parallel bilayer of ZrSe2 on GaSe midway between AbbA BcA and AbbA CaB stacking, registry given bottom first, anions in caps, strained to a shared lattice constant a; optB86b-vdW (remark: not checked against measurements); electrostatic potential step (vacuum above minus below) -77.0 mV
bilayer of H-WSTe (S-W-Te from the bottom) on WSe2 midway between AbA BaB and AbA CbC stacking, registry given bottom first, anions in caps, strained to a shared lattice constant a; HSE06-D3(BJ) on r2SCAN+rVV10 geometries (remark: not checked against measurements); electrostatic potential step (vacuum above minus below) 1470.2 mV
parallel-stacked HfS₂ (top)/GaS (bottom) bilayer in the AbbA BcA configuration, registry given bottom first, anions in caps, strained to a shared lattice constant a; optB86b-vdW (remark: not checked against measurements); electrostatic potential step (vacuum above minus below) -33.0 mV; interlayer shear mode of rigid layers 15.9 cm-1; interlayer breathing mode of rigid layers 31.8 cm-1
2L-WS₂ on 1L-MoS₂ (AbA BaB AcA stacking, lettered from the bottom), registry given bottom first, anions in caps, strained to a shared lattice constant a; HSE06-D3(BJ) on r2SCAN+rVV10 geometries (remark: not checked against measurements); electrostatic potential step (vacuum above minus below) -24.7 mV; out-of-plane 2D polarization (positive upward) -0.219 pC/m
antiparallel bilayer PtSe₂ with AbC AcB stacking, with +2% biaxial strain applied, stacking notation starts at the bottom, capitals mark anions; HSE06-D3(BJ) on r2SCAN+rVV10 geometries (remark: not checked against measurements); electrostatic potential step (vacuum above minus below) 89.9 mV
bilayer of GaSe-type In2SSe (S-In-In-Se from the bottom) on InSe in AbbA CaaC stacking, registry given bottom first, anions in caps, strained to a shared lattice constant a; optB86b-vdW (remark: not checked against measurements); electrostatic potential step (vacuum above minus below) 145.5 mV; interlayer shear mode of rigid layers 13.7 cm-1; interlayer breathing mode of rigid layers 24.0 cm-1
bilayer of WSSe (Se-W-S from the bottom) on MoSSe (Se-Mo-S from the bottom) in AbA CbC stacking, registry given bottom first, anions in caps, strained to a shared lattice constant a; optB86b-vdW (remark: not checked against measurements); electrostatic potential step (vacuum above minus below) -1329.1 mV; interlayer shear mode of rigid layers 12.9 cm-1; interlayer breathing mode of rigid layers 27.6 cm-1
an antiparallel bilayer of ZrSe2 in AbC AcB stacking, under a vertical pressure of 2 GPa, sites lettered from the bottom, anions in capitals; optB86b-vdW (remark: not checked against measurements); electrostatic potential step (vacuum above minus below) 104.0 mV; interlayer shear mode of rigid layers 18.5 cm-1; interlayer breathing mode of rigid layers 44.4 cm-1; mean electrostatic potential at the upper layer's atoms minus the lower's 85.8 mV
AbbA CbA-stacked antiparallel heterobilayer of HfSe₂ on GaSe, registry given bottom first, anions in caps, strained to a shared lattice constant a; optB86b-vdW (remark: not checked against measurements); electrostatic potential step (vacuum above minus below) -46.5 mV; interlayer shear mode of rigid layers 14.9 cm-1; interlayer breathing mode of rigid layers 26.4 cm-1
R-type WSe₂ homobilayer with AbA BcB stacking, out-of-plane pressure of 0.5 GPa, stacking labeled bottom to top, anions in uppercase; HSE06-D3(BJ) on r2SCAN+rVV10 geometries (remark: not checked against measurements); electrostatic potential step (vacuum above minus below) -51.4 mV
monolayer α-In₂Se₃ (tetrahedral side up) atop monolayer α-In₂Se₃ (tetrahedral side down) in the AbBcA BaCcB arrangement, with +4% biaxial strain applied, stacking notation starts at the bottom, capitals mark anions; HSE06-D3(BJ) on r2SCAN+rVV10 geometries (remark: not checked against measurements); electrostatic potential step (vacuum above minus below) 4.0 mV
antiparallel bilayer of PtSe2 on ZrS2 in AbC CbA stacking, registry given bottom first, anions in caps, strained to a shared lattice constant a; rev-vdW-DF2 (remark: not checked against measurements); electrostatic potential step (vacuum above minus below) 243.8 mV